With r2SCAN meta-GGA, we obtain for Ba4CrCoAs4 in P-1 a computed band gap of 0.00 eV.

Calculations on potassium hexahydridoplatinate(IV) (K2PtH6) in Fm-3m with HSE06 hybrid DFT yield a computed band gap of 5.04 eV.

With r2SCAN meta-GGA, we obtain for BaB2O3F2 in P31m a computed band gap of 7.77 eV.

With r²SCAN+U, we obtain for Na5Al3Cr2O10 in P-1 a computed band gap of 3.96 eV.